Calculated properties

Li3VSSe3 [R3m] was studied in r2SCAN0, where its calculated lowest direct band-gap energy E_dir equals 3.864 eV. the Fe-Pd-Ni compound FePdNi6 [P4/mmm] was studied in PET-OMat-S (machine-learned potential), where its elastic tensor component C44 equals 122.8 GPa, its Poisson's ratio (Hill) equals 0.300, its vL (polycrystal) equals 5.663 km s⁻¹, its aggregate shear-wave velocity VS equals 3.026 km s⁻¹ and its ΘD (elastic) equals 445.7 K. Experiment gives unstrained SiC (21R, R3m) a band gap of 2.86 eV (4.2 K, indirect, exciton gap (exciton binding energy not added)). 21R-SiC (strained +2.25% in shear between [1-100] and [0001]) was studied in DFT (r2SCAN), where its calculated band-gap energy equals 2.12 eV. Within hybrid DFT (HSE06), InAl4N4As [I-4] is found to have an average electron effective mass of 0.24 mₑ. In5AlAs4Sb2 [Pmm2] (strained +3.6% in shear between [010] and [100]) was studied in hybrid DFT (HSE06), where its calculated lowest direct band-gap energy E_dir equals 0.222 eV. Within DFT (r2SCAN), ordered Sn0.5Si6.5C [P-42m] is found to have a D(E) averaged from about 0.4 eV below to about 0.4 eV above EF of 0.100 states/eV per atom, a Hill-averaged shear modulus GH of 74.35 GPa, a Young's modulus (Voigt–Reuss–Hill average) of 180.9 GPa, an elastic tensor component C11 of 185.1 GPa, an elastic tensor component C12 of 68.68 GPa and an elastic tensor component C13 of 68.15 GPa. Within EAM (force field), the Ni-Cu compound Ni3Cu5 [P4mm] is found to have an elastic tensor component C44 of 92.86 GPa, a Poisson's ratio (Hill) of 0.324, a vL (polycrystal) of 5.102 km s⁻¹, an aggregate shear-wave velocity VS of 2.603 km s⁻¹ and a ΘD (elastic) of 383.5 K. Sb4Te4Se3S [P1] was studied in BEEF-vdW, where its calculated band-gap energy equals 0.00 eV. Within vdW-DF2, Au2AlBSe4 [I-4] is found to have a heat of formation of -0.24 eV/atom. Ag2GaBiGeO6 [C2] was studied in DFT-PBEsol, where its directional harmonic mean hole mass ⟨1/mh*⟩⁻¹ equals 1.677 mₑ and its median photon energy hν for optical transitions equals 5.784 eV. Within DFT-PBEsol, vanadium chromium boride (VCrB2) [Pm] is found to have a D(E) averaged from about 0.4 eV below to about 0.4 eV above EF of 0.532 states/eV per atom and an energy relative to the C2/m ordering of -4.453 meV atom⁻¹. Experimentally, unstrained LuI3 (R-3) has a band gap of 4.2 eV. Within v2-sregTM, lutetium iodide (LuI3) [P63/m] (strained +5.4% in shear between [0001] and [11-20]) is found to have a calculated band-gap energy of 2.50 eV. Within DFT (LDA), the Mg-Hf-Co compound MgHfCo2 [Fm-3m] is found to have a heat of formation of -0.27 eV/atom. LiClF [I4/mmm] was studied in PBEsol+D3, where its calculated lowest direct band-gap energy E_dir equals 1.247 eV. Within AM05, aluminum hafnium niobium oxide (AlHf2NbO8) [I-4m2] is found to have a directional harmonic mean hole mass ⟨1/mh*⟩⁻¹ of 2.100 mₑ. molybdenum phosphide (MoP2) [P6/mmm] was studied in MS2, where its D(E) averaged from about 0.2 eV below to about 0.2 eV above EF equals 0.596 states/eV per atom. Ba4PbSeI2 [P2/m] was studied in LAK, where its calculated band-gap energy equals 0.00 eV. strontium niobium oxide (SrNb2O5) [Cmmm] was studied in DFT (r2SCAN), where its heat of formation equals -3.00 eV/atom. NbRu4Mo [C2/m] was studied in DFT (r2SCAN), where its bulk modulus B0 equals 273 GPa. Within revTPSS, strontium chromium oxide (Sr2Cr2O5) [Pmmm] (FM spin arrangement) (remark: doubtful) is found to have a D(E) averaged from about 0.2 eV below to about 0.2 eV above EF of 0.620 states/eV per atom, a spin polarization P close to the Fermi level of 86.03 % and a maximum local spin moment of 2.513 Bohr magnetons. Within GW (G0W0@r2SCAN), C4H10N12O8 [C2/c] is found to have a calculated lowest direct band-gap energy E_dir of 6.386 eV. V3Ag [Pm-3m] was studied in r2SCAN+rVV10, where its volume per atom equals 14.2 Å^3/atom. LaFI2 [P63/mmc] was studied in r2SCAN+D3(BJ), where its directional harmonic mean hole mass ⟨1/mh*⟩⁻¹ equals 0.795 mₑ. Within hybrid DFT (HSE06), BeCd5S4Te2 [P3m1] is found to have a calculated lowest direct band-gap energy E_dir of 0.692 eV.